DFT results

| Crystal | Space group | Method | Calculated smallest direct gap [eV] |
|---|---|---|---|
| orthorhombic ordered Mg0.25Cd0.25Zn0.5S | #38 | DD-RSH-CAM | 3.854 |